Computed values

| crystal | space group | case | method | remark | result |
|---|---|---|---|---|---|
| monoclinic Mo₂Pt₂SSe₄Te₃ | Pm | - | rev-vdW-DF2 | - | electronic density of states near the Fermi level (within about 0.4 eV) 0.492 states/eV per atom |
| tetragonal InGaSe₂ | P4/mmm | - | DFT (LDA) | - | electronic density of states near the Fermi level (within about 0.4 eV) 0.383 states/eV per atom |
| hexagonal SrCuSb | P6₃/mmc | S atom occupying a Sb lattice site (S_Sb), 1/8 substitution | DFT-r2SCAN | doubtful | electronic density of states near the Fermi level (within about 0.4 eV) 0.234 states/eV per atom |
| tetragonal Cu₄TiP₂As₂ | P4/mmm | neutral As antisite on the Ti site (As_Ti), 36-atom simulation cell | DFT-PBEsol | - | electronic density of states near the Fermi level (within about 0.4 eV) 0.513 states/eV per atom |
| Hf₂CSn MAX phase | - | Zr atom occupying a Hf lattice site (Zr_Hf), 25% Zr doping | DFT-PBE | - | electronic density of states near the Fermi level (within about 0.4 eV) 0.366 states/eV per atom |
| monoclinic TaW₂C₃ | Pm | - | DFT-r2SCAN | - | electronic density of states near the Fermi level (within about 0.4 eV) 0.445 states/eV per atom |
| tetragonal YCoGa₅ | P4/mmm | - | DFT-PBE | - | electronic density of states near the Fermi level (within about 0.4 eV) 0.345 states/eV per atom |
| tetragonal BaMg₄Si₃ | P4/mmm | neutral H interstitial (Hᵢ), 32-atom simulation cell | vdW-DF | - | electronic density of states near the Fermi level (within about 0.4 eV) 0.176 states/eV per atom |
| trigonal Hf₃CN₂ | P3̄m1 | neutral vacant N site (Vac_N), 24-atom simulation cell | DFT-PBEsol | - | electronic density of states near the Fermi level (within about 0.4 eV) 0.271 states/eV per atom |
| monoclinic Si₃Ge₂C₇ | Cm | - | DFT-r2SCAN | - | electronic density of states near the Fermi level (within about 0.4 eV) 0.106 states/eV per atom |
| cubic CuNi₂O₄ | Fd3̄m | neutral vacant Cu site (Vac_Cu), 28-atom simulation cell | revTPSS | - | electronic density of states near the Fermi level (within about 0.4 eV) 0.418 states/eV per atom; spin polarization near the Fermi level 71.91 %; total spin magnetic moment of the cell 2.935 Bohr magnetons; maximum spin magnetic moment on a single atom 0.426 Bohr magnetons |
| rhombohedral MoSi₄C₅ | R3m | N atom occupying a C lattice site (N_C) (site 1 of 5), 20% N doping | DFT-PBEsol | doubtful: the average over energy may be far from the value at the Fermi level itself, and can even change the other way | electronic density of states near the Fermi level (within about 0.4 eV) 0.189 states/eV per atom |
| Rh2CoNiTi4 | P4/mmm | - | DFT-PBEsol | - | electronic density of states near the Fermi level (within about 0.4 eV) 1.187 states/eV per atom; spin polarization near the Fermi level 3.63 %; maximum spin magnetic moment on a single atom 0.887 Bohr magnetons |
| orthorhombic MoPt₂Si₃ | Pmc2₁ | Pd atom occupying a Pt lattice site (Pd_Pt) (5-fold site), 25% Pd doping | DFT-PBEsol | - | electronic density of states near the Fermi level (within about 0.4 eV) 0.217 states/eV per atom |
| rhombohedral Ti₃NbCN₃ | R3m | neutral N antisite on the C site (N_C), 32-atom simulation cell | DFT-r2SCAN | - | electronic density of states near the Fermi level (within about 0.4 eV) 0.379 states/eV per atom |
| orthorhombic Ba₂CuO₃ | Immm | - | TPSS | - | electronic density of states near the Fermi level (within about 0.4 eV) 0.125 states/eV per atom |